At the a dielectric-dependent hybrid + spin-orbit coupling level, the SrSnO₃/LaScO₃ heterojunction on LaScO₃(001) (remark: this method failed a lab check: barrier for electrons) shows a ΔEc (LaScO₃ relative to SrSnO₃) of 2.50 eV.
At the HSE06 + spin-orbit coupling level, the Ge/In₀.₀₆₂₅Al₀.₉₃₇₅As₀.₈₇₅P₀.₁₂₅ heterojunction on GaAs(110) (remark: this method failed a lab check: barrier for electrons) shows a ΔEc (In₀.₀₆₂₅Al₀.₉₃₇₅As₀.₈₇₅P₀.₁₂₅ relative to Ge) of 0.00222 eV.
At the HSE06 + spin-orbit coupling level, Hg0.5Zn0.5Se/Zn0.5Cd0.5Se on InP(001) shows a ΔEc (Zn₀.₅Cd₀.₅Se relative to Hg₀.₅Zn₀.₅Se) of 0.619 eV, a ΔEv (Hg₀.₅Zn₀.₅Se relative to Zn₀.₅Cd₀.₅Se) of 0.287 eV, a theoretical band gap Eg of Hg₀.₅Zn₀.₅Se of 0.845 eV and a theoretical band gap Eg of Zn₀.₅Cd₀.₅Se of 1.75 eV.
At the HSE06 + spin-orbit coupling level, InAs/Al0.5625Ga0.4375Sb on InAs(001) shows a ΔEc (Al₀.₅₆₂₅Ga₀.₄₃₇₅Sb relative to InAs) of 1.32 eV, a ΔEv (InAs relative to Al₀.₅₆₂₅Ga₀.₄₃₇₅Sb) of -0.395 eV, a theoretical band gap Eg of InAs of 0.300 eV and a theoretical band gap Eg of Al₀.₅₆₂₅Ga₀.₄₃₇₅Sb of 1.22 eV.
According to a dielectric-dependent hybrid + spin-orbit coupling, the β-Al₀.₂₅In₀.₂₅Ga₁.₅O₃/β-Al₀.₅Ga₁.₅O₃ heterojunction on β-Al₀.₂₅Ga₁.₇₅O₃(−201) has a ΔEc (β-Al₀.₅Ga₁.₅O₃ relative to β-Al₀.₂₅In₀.₂₅Ga₁.₅O₃) of 0.278 eV, a theoretical band gap Eg of β-Al₀.₂₅In₀.₂₅Ga₁.₅O₃ of 5.08 eV and a theoretical band gap Eg of β-Al₀.₅Ga₁.₅O₃ of 5.49 eV.
At the HSE06 + spin-orbit coupling level, the Si/Si₀.₄₆₈₇₅Ge₀.₅₃₁₂₅ heterojunction on Si(001) shows a ΔEc (Si₀.₄₆₈₇₅Ge₀.₅₃₁₂₅ relative to Si) of 0.186 eV, a ΔEv (Si relative to Si₀.₄₆₈₇₅Ge₀.₅₃₁₂₅) of -0.550 eV, a theoretical band gap Eg of Si of 1.12 eV and a theoretical band gap Eg of Si₀.₄₆₈₇₅Ge₀.₅₃₁₂₅ of 0.758 eV.
At the HSE06 + spin-orbit coupling level, the In₀.₄₃₇₅Al₀.₃₁₂₅Ga₀.₂₅P/Ge heterojunction on Ge(110) (remark: this method failed a lab check: barrier for electrons) shows a ΔEc (Ge relative to In₀.₄₃₇₅Al₀.₃₁₂₅Ga₀.₂₅P) of -0.271 eV.
At the HSE06 + spin-orbit coupling level, Hg0.125Cd0.875S0.9375Te0.0625/Zn0.75Mg0.25Se0.6875Te0.3125 on Zn0.375Mg0.625Se(001) shows a ΔEc (Zn₀.₇₅Mg₀.₂₅Se₀.₆₈₇₅Te₀.₃₁₂₅ relative to Hg₀.₁₂₅Cd₀.₈₇₅S₀.₉₃₇₅Te₀.₀₆₂₅) of 1.02 eV, a ΔEv (Hg₀.₁₂₅Cd₀.₈₇₅S₀.₉₃₇₅Te₀.₀₆₂₅ relative to Zn₀.₇₅Mg₀.₂₅Se₀.₆₈₇₅Te₀.₃₁₂₅) of -0.515 eV, a theoretical band gap Eg of Hg₀.₁₂₅Cd₀.₈₇₅S₀.₉₃₇₅Te₀.₀₆₂₅ of 1.55 eV and a theoretical band gap Eg of Zn₀.₇₅Mg₀.₂₅Se₀.₆₈₇₅Te₀.₃₁₂₅ of 2.05 eV.
At the HSE06 + spin-orbit coupling level, the ZnTe/Al₀.₇₅Ga₀.₂₅Sb heterojunction on ZnTe(110) (remark: this method failed a lab check: barrier for electrons) shows a ΔEc (Al₀.₇₅Ga₀.₂₅Sb relative to ZnTe) of -0.119 eV.
At the HSE06 + spin-orbit coupling level, CdTe/MgTe on MgTe(001) shows a ΔEc (MgTe relative to CdTe) of 1.01 eV, a ΔEv (CdTe relative to MgTe) of 0.731 eV, a theoretical band gap Eg of CdTe of 1.26 eV and a theoretical band gap Eg of MgTe of 3.00 eV.
According to HSE06 + spin-orbit coupling, In0.25Al0.75N/In0.3125Al0.4375Ga0.25N on ZnO(0001) has a ΔEc (In₀.₃₁₂₅Al₀.₄₃₇₅Ga₀.₂₅N relative to In₀.₂₅Al₀.₇₅N) of -0.442 eV, a theoretical band gap Eg of In₀.₂₅Al₀.₇₅N of 3.56 eV and a theoretical band gap Eg of In₀.₃₁₂₅Al₀.₄₃₇₅Ga₀.₂₅N of 2.77 eV.
At the HSE06 + spin-orbit coupling level, the GaAs₀.₈₇₅P₀.₁₂₅/Al₀.₃₁₂₅Ga₀.₆₈₇₅As heterojunction on GaAs(110) shows a ΔEc (Al₀.₃₁₂₅Ga₀.₆₈₇₅As relative to GaAs₀.₈₇₅P₀.₁₂₅) of 0.194 eV, a ΔEv (GaAs₀.₈₇₅P₀.₁₂₅ relative to Al₀.₃₁₂₅Ga₀.₆₈₇₅As) of 0.139 eV, a theoretical band gap Eg of GaAs₀.₈₇₅P₀.₁₂₅ of 1.39 eV and a theoretical band gap Eg of Al₀.₃₁₂₅Ga₀.₆₈₇₅As of 1.72 eV.
At the HSE06 + spin-orbit coupling level, the MgS/Cd₀.₂₅Mg₀.₇₅S heterojunction on GaAs(001) shows a ΔEc (Cd₀.₂₅Mg₀.₇₅S relative to MgS) of -0.510 eV, a ΔEv (MgS relative to Cd₀.₂₅Mg₀.₇₅S) of -0.319 eV, a theoretical band gap Eg of MgS of 4.53 eV and a theoretical band gap Eg of Cd₀.₂₅Mg₀.₇₅S of 3.71 eV.
According to HSE06 + spin-orbit coupling, the Al₀.₃₁₂₅Ga₀.₆₈₇₅Sb/InAs heterojunction on GaSb(001) has a ΔEc (InAs relative to Al₀.₃₁₂₅Ga₀.₆₈₇₅Sb) of -1.19 eV, a ΔEv (Al₀.₃₁₂₅Ga₀.₆₈₇₅Sb relative to InAs) of 0.469 eV, a theoretical band gap Eg of Al₀.₃₁₂₅Ga₀.₆₈₇₅Sb of 0.984 eV and a theoretical band gap Eg of InAs of 0.263 eV.
According to a dielectric-dependent hybrid + spin-orbit coupling, AgTaO3/BaSnO3 on PrScO3(001) (remark: this method failed a lab check: barrier for electrons) has a ΔEc (BaSnO₃ relative to AgTaO₃) of -0.725 eV.
According to HSE06 + spin-orbit coupling, In0.5Ga0.5As0.9375Sb0.0625/AlAs0.5625Sb0.4375 on InP(001) has a ΔEc (AlAs₀.₅₆₂₅Sb₀.₄₃₇₅ relative to In₀.₅Ga₀.₅As₀.₉₃₇₅Sb₀.₀₆₂₅) of 0.821 eV, a ΔEv (In₀.₅Ga₀.₅As₀.₉₃₇₅Sb₀.₀₆₂₅ relative to AlAs₀.₅₆₂₅Sb₀.₄₃₇₅) of 0.169 eV, a theoretical band gap Eg of In₀.₅Ga₀.₅As₀.₉₃₇₅Sb₀.₀₆₂₅ of 0.562 eV and a theoretical band gap Eg of AlAs₀.₅₆₂₅Sb₀.₄₃₇₅ of 1.55 eV.
At the HSE06 + spin-orbit coupling level, ZnO/Mg0.125Zn0.875O on GaN(10−10) shows a ΔEc (Mg₀.₁₂₅Zn₀.₈₇₅O relative to ZnO) of 0.166 eV, a theoretical band gap Eg of ZnO of 2.47 eV and a theoretical band gap Eg of Mg₀.₁₂₅Zn₀.₈₇₅O of 2.74 eV.
At the HSE06 + spin-orbit coupling level, the Hg₀.₆₂₅Zn₀.₃₁₂₅Mg₀.₀₆₂₅Te/CdTe heterojunction on CdSe₀.₁₂₅Te₀.₈₇₅(001) shows a ΔEc (CdTe relative to Hg₀.₆₂₅Zn₀.₃₁₂₅Mg₀.₀₆₂₅Te) of 0.577 eV, a ΔEv (Hg₀.₆₂₅Zn₀.₃₁₂₅Mg₀.₀₆₂₅Te relative to CdTe) of 0.300 eV, a theoretical band gap Eg of Hg₀.₆₂₅Zn₀.₃₁₂₅Mg₀.₀₆₂₅Te of 0.385 eV and a theoretical band gap Eg of CdTe of 1.26 eV.
According to HSE06 + spin-orbit coupling, Si0.9375Sn0.0625/Si on Ge(001) has a ΔEc (Si relative to Si₀.₉₃₇₅Sn₀.₀₆₂₅) of -0.142 eV, a ΔEv (Si₀.₉₃₇₅Sn₀.₀₆₂₅ relative to Si) of 0.0657 eV, a theoretical band gap Eg of Si₀.₉₃₇₅Sn₀.₀₆₂₅ of 0.545 eV and a theoretical band gap Eg of Si of 0.469 eV.
According to HSE06 + spin-orbit coupling, Si0.6875Ge0.3125/Ge on Si(001) has a ΔEc (Ge relative to Si₀.₆₈₇₅Ge₀.₃₁₂₅) of 0.291 eV, a ΔEv (Si₀.₆₈₇₅Ge₀.₃₁₂₅ relative to Ge) of -0.731 eV, a theoretical band gap Eg of Si₀.₆₈₇₅Ge₀.₃₁₂₅ of 0.896 eV and a theoretical band gap Eg of Ge of 0.455 eV.
At the HSE06 + spin-orbit coupling level, GaSb/In0.625Al0.375As0.625Sb0.375 on GaSb(001) shows a ΔEc (In₀.₆₂₅Al₀.₃₇₅As₀.₆₂₅Sb₀.₃₇₅ relative to GaSb) of -0.301 eV, a ΔEv (GaSb relative to In₀.₆₂₅Al₀.₃₇₅As₀.₆₂₅Sb₀.₃₇₅) of 0.487 eV, a theoretical band gap Eg of GaSb of 0.589 eV and a theoretical band gap Eg of In₀.₆₂₅Al₀.₃₇₅As₀.₆₂₅Sb₀.₃₇₅ of 0.775 eV.
At the HSE06 + spin-orbit coupling level, the Ge₀.₈₇₅Sn₀.₁₂₅/Si₀.₇₁₈₇₅Ge₀.₁₈₇₅Sn₀.₀₉₃₇₅ heterojunction on Si₀.₇₁₈₇₅Ge₀.₁₈₇₅Sn₀.₀₉₃₇₅(001) shows a ΔEc (Si₀.₇₁₈₇₅Ge₀.₁₈₇₅Sn₀.₀₉₃₇₅ relative to Ge₀.₈₇₅Sn₀.₁₂₅) of -0.244 eV and a ΔEv (Ge₀.₈₇₅Sn₀.₁₂₅ relative to Si₀.₇₁₈₇₅Ge₀.₁₈₇₅Sn₀.₀₉₃₇₅) of 0.733 eV.
According to HSE06 + spin-orbit coupling, the Al₀.₁₂₅Ga₀.₈₇₅P/GaAs₀.₄₃₇₅P₀.₅₆₂₅ heterojunction on GaP(001) has a ΔEc (GaAs₀.₄₃₇₅P₀.₅₆₂₅ relative to Al₀.₁₂₅Ga₀.₈₇₅P) of 0.0493 eV, a ΔEv (Al₀.₁₂₅Ga₀.₈₇₅P relative to GaAs₀.₄₃₇₅P₀.₅₆₂₅) of -0.428 eV, a theoretical band gap Eg of Al₀.₁₂₅Ga₀.₈₇₅P of 2.23 eV and a theoretical band gap Eg of GaAs₀.₄₃₇₅P₀.₅₆₂₅ of 1.85 eV.
According to HSE06 + spin-orbit coupling, the In₀.₂₅Ga₀.₇₅As₀.₃₁₂₅Sb₀.₆₈₇₅/Al₀.₅₆₂₅Ga₀.₄₃₇₅As₀.₁₂₅Sb₀.₈₇₅ heterojunction on InAs(001) has a ΔEc (Al₀.₅₆₂₅Ga₀.₄₃₇₅As₀.₁₂₅Sb₀.₈₇₅ relative to In₀.₂₅Ga₀.₇₅As₀.₃₁₂₅Sb₀.₆₈₇₅) of 0.746 eV, a ΔEv (In₀.₂₅Ga₀.₇₅As₀.₃₁₂₅Sb₀.₆₈₇₅ relative to Al₀.₅₆₂₅Ga₀.₄₃₇₅As₀.₁₂₅Sb₀.₈₇₅) of 0.205 eV, a theoretical band gap Eg of In₀.₂₅Ga₀.₇₅As₀.₃₁₂₅Sb₀.₆₈₇₅ of 0.336 eV and a theoretical band gap Eg of Al₀.₅₆₂₅Ga₀.₄₃₇₅As₀.₁₂₅Sb₀.₈₇₅ of 1.29 eV.
At the HSE06 + spin-orbit coupling level, the Si₀.₇₁₈₇₅Ge₀.₂₁₈₇₅Sn₀.₀₆₂₅/Si₀.₄₀₆₂₅Ge₀.₅₉₃₇₅ heterojunction on Si(001) shows a ΔEc (Si₀.₄₀₆₂₅Ge₀.₅₉₃₇₅ relative to Si₀.₇₁₈₇₅Ge₀.₂₁₈₇₅Sn₀.₀₆₂₅) of 0.152 eV, a ΔEv (Si₀.₇₁₈₇₅Ge₀.₂₁₈₇₅Sn₀.₀₆₂₅ relative to Si₀.₄₀₆₂₅Ge₀.₅₉₃₇₅) of -0.158 eV, a theoretical band gap Eg of Si₀.₇₁₈₇₅Ge₀.₂₁₈₇₅Sn₀.₀₆₂₅ of 0.720 eV and a theoretical band gap Eg of Si₀.₄₀₆₂₅Ge₀.₅₉₃₇₅ of 0.713 eV.
According to HSE06 + spin-orbit coupling, the ZnSe₀.₆₈₇₅Te₀.₃₁₂₅/In₀.₆₂₅Ga₀.₃₇₅P heterojunction on In₀.₆₂₅Ga₀.₃₇₅P(110) (remark: this method failed a lab check: barrier for electrons) has a ΔEc (In₀.₆₂₅Ga₀.₃₇₅P relative to ZnSe₀.₆₈₇₅Te₀.₃₁₂₅) of -0.192 eV.
At the HSE06 + spin-orbit coupling level, In0.25Al0.125Ga0.625As/Al0.125Ga0.875As0.75Sb0.25 on GaAs(001) shows a ΔEc (Al₀.₁₂₅Ga₀.₈₇₅As₀.₇₅Sb₀.₂₅ relative to In₀.₂₅Al₀.₁₂₅Ga₀.₆₂₅As) of 0.250 eV, a ΔEv (In₀.₂₅Al₀.₁₂₅Ga₀.₆₂₅As relative to Al₀.₁₂₅Ga₀.₈₇₅As₀.₇₅Sb₀.₂₅) of -0.306 eV, a theoretical band gap Eg of In₀.₂₅Al₀.₁₂₅Ga₀.₆₂₅As of 1.16 eV and a theoretical band gap Eg of Al₀.₁₂₅Ga₀.₈₇₅As₀.₇₅Sb₀.₂₅ of 1.10 eV.
According to HSE06 + spin-orbit coupling, the MgS/Hg₀.₆₂₅Mg₀.₃₇₅S heterojunction on ZnSe(001) has a ΔEc (Hg₀.₆₂₅Mg₀.₃₇₅S relative to MgS) of -1.84 eV, a ΔEv (MgS relative to Hg₀.₆₂₅Mg₀.₃₇₅S) of -1.17 eV, a theoretical band gap Eg of MgS of 4.54 eV and a theoretical band gap Eg of Hg₀.₆₂₅Mg₀.₃₇₅S of 1.53 eV.
According to HSE06 + spin-orbit coupling, the In₀.₀₆₂₅Al₀.₉₃₇₅As₀.₈₇₅Sb₀.₁₂₅/In₀.₁₈₇₅Al₀.₈₁₂₅As heterojunction on In₀.₀₆₂₅Al₀.₉₃₇₅As₀.₈₇₅Sb₀.₁₂₅(001) has a ΔEc (In₀.₁₈₇₅Al₀.₈₁₂₅As relative to In₀.₀₆₂₅Al₀.₉₃₇₅As₀.₈₇₅Sb₀.₁₂₅) of 0.0467 eV, a ΔEv (In₀.₀₆₂₅Al₀.₉₃₇₅As₀.₈₇₅Sb₀.₁₂₅ relative to In₀.₁₈₇₅Al₀.₈₁₂₅As) of 0.156 eV, a theoretical band gap Eg of In₀.₀₆₂₅Al₀.₉₃₇₅As₀.₈₇₅Sb₀.₁₂₅ of 1.75 eV and a theoretical band gap Eg of In₀.₁₈₇₅Al₀.₈₁₂₅As of 1.96 eV.
At the HSE06 + spin-orbit coupling level, the GaN/In₀.₃₁₂₅Al₀.₂₅Ga₀.₄₃₇₅N heterojunction on GaN(10−10) shows a ΔEc (In₀.₃₁₂₅Al₀.₂₅Ga₀.₄₃₇₅N relative to GaN) of -0.514 eV, a theoretical band gap Eg of GaN of 3.22 eV and a theoretical band gap Eg of In₀.₃₁₂₅Al₀.₂₅Ga₀.₄₃₇₅N of 2.66 eV.
At the HSE06 + spin-orbit coupling level, In0.5Ga0.5P/In0.125Al0.5Ga0.375P on GaAs(001) shows a ΔEc (In₀.₁₂₅Al₀.₅Ga₀.₃₇₅P relative to In₀.₅Ga₀.₅P) of -0.168 eV, a ΔEv (In₀.₅Ga₀.₅P relative to In₀.₁₂₅Al₀.₅Ga₀.₃₇₅P) of 0.156 eV, a theoretical band gap Eg of In₀.₅Ga₀.₅P of 1.94 eV and a theoretical band gap Eg of In₀.₁₂₅Al₀.₅Ga₀.₃₇₅P of 1.93 eV.
At the HSE06 + spin-orbit coupling level, the Cd₀.₅Mg₀.₅S/Zn₀.₁₈₇₅Mg₀.₈₁₂₅S heterojunction on GaAs(001) shows a ΔEc (Zn₀.₁₈₇₅Mg₀.₈₁₂₅S relative to Cd₀.₅Mg₀.₅S) of 0.715 eV, a ΔEv (Cd₀.₅Mg₀.₅S relative to Zn₀.₁₈₇₅Mg₀.₈₁₂₅S) of 0.318 eV, a theoretical band gap Eg of Cd₀.₅Mg₀.₅S of 3.13 eV and a theoretical band gap Eg of Zn₀.₁₈₇₅Mg₀.₈₁₂₅S of 4.16 eV.